orthorhombic MoTe in No. 62 by r2SCAN+rVV10 -> volume per atom 19.7 Å3/atom
orthorhombic Ba₃O₂(O₂) in No. 63 by r²SCAN -> volume per atom 19.1 Å3/atom
ScW2N5 in P-3 by r²SCAN -> volume per atom 14.6 Å3/atom
rhombohedral MgTcO₃ in No. 148 by r²SCAN -> volume per atom 10.7 Å3/atom
monoclinic Ca₅Nb₃O₁₂ in No. 14 by r²SCAN -> volume per atom 12.6 Å3/atom
tetragonal Ba₃MgO₄ in No. 129 by r²SCAN -> volume per atom 18.2 Å3/atom
orthorhombic Mo₇Si₃ in No. 69 by r²SCAN -> volume per atom 14.7 Å3/atom
monoclinic Bi₃GaTe₆ in No. 8 by r2SCAN+rVV10 -> volume per atom 34.3 Å3/atom